Computed values

crystal & space group & system & method & remark & result \\
\hline
VSe₂ & P6₃/mmc & neutral missing Se atom (Va_Se) (site 2 of 2), vanadium-rich, 36 atoms/cell & SevenNet-0 (machine-learned potential) & doubtful: it includes the strain energy of another functional's geometry & E_form 0.2 eV \\
ordered Ge₀.₂₅Si₀.₇₅ & P31m & Ge-site P (PGe) (site 2 of 2), with 16.7% phosphorus & r²SCAN & - & unit-cell edge length a 6.698 angstrom; cell length c 6.333 angstrom; doped-site bond distance d_avg, averaged over the 4 nearest neighbours 2.344 angstrom; relative change in mean atomic volume -0.998 % \\
Ba₂ScRuO₆ & Fm3̄m & Ba-site Rb (RbBa), on 1 of 6 sublattice sites & PBEsol+DMFT & not the ground state & largest persistent d-electron local moment in the paramagnet 2.152 μB; largest instantaneous d-shell magnetic moment 2.530 μB \\
Sc5RuAl4 & P4/mmm & - & HSE & - & computed band-gap energy 0.0 eV \\
InGeI₃ & Cmcm & In-site Mn (MnIn), on 1 of 6 sublattice sites & HSEsol & - & computed width of the largest electronic gap close to E_F 1.868 eV; net spin magnetization integrated over the cell 4 μB; largest local magnetic moment (spin contribution) 4.496 μB \\
ZrTi₂Pt₉ & P4/mmm & Ti-site Ta (TaTi), on 1 of 4 sublattice sites & r²SCAN & - & unit-cell edge length a 3.964 angstrom; cell length c 11.89 angstrom; doped-site bond distance d_avg, averaged over the 12 nearest neighbours 2.788 angstrom; relative change in mean atomic volume 0.629 % \\
SrCuNiF6 & C2 & (100) surface, 8.1 Å film & GGA-PBEsol & - & computed band-gap energy 0.2 eV \\
Hf3Au2CuAl3 & P-62m & - & GGA-PBEsol & - & formation energy from the elements -0.5 eV/atom \\
Ti2TaGe2 & P4/mbm & (100) surface, 13.5 Å film & r²SCAN & - & avg. NN distance r_NN 2.587 angstrom; film thickness (nucleus to nucleus) 12.29 angstrom; separation of the closest pair of atoms 2.532 angstrom \\
(001) Ni₆AuZn₅ surface & P2/m & 6.2 Å slab & r²SCAN & - & DOS near E_F (about ±0.2 eV) 0.776 states/eV per atom \\
CoTe & P4/nmm & - & r²SCAN & - & DOS near E_F (about ±0.2 eV) 0.852 states/eV per atom; ⟨v_F⟩ 3.357 10⁵ m/s \\
YTi3Pd12 & P4/mmm & neutral Pd vacancy (site 2 of 5), 32-atom cell & GGA-PBEsol & - & DOS near E_F (about ±0.4 eV) 0.243 states/eV per atom \\
Ga₃BN₂P₂ & P3m1 & neutral missing N atom (VN) (next to 4 Ga), 32-atom host supercell, chemical potentials taken from the elemental phases & PET-MAD-S 1.6 (machine-learned potential) & - & E_form 2.7 eV \\
Sr₂Hg₄In₂BiSb & Cm & - & PET-OMAD-S (machine-learned potential) & - & average volume per atom 28 A^3/atom \\
Ga₈N₃P₃Sb₂ & P1 & N-site Si (SiN) (site 3 of 3), on 1 of 6 sublattice sites & r2SCAN+SOC & - & DOS near E_F (about ±0.4 eV) 0.102 states/eV per atom \\
ordered Hg₀.₅Zn₀.₅Se & I4̄2d & Hg-site In (InHg), on 1 of 10 sublattice sites & r2SCAN+SOC & - & substitutional energy -0.2 eV \\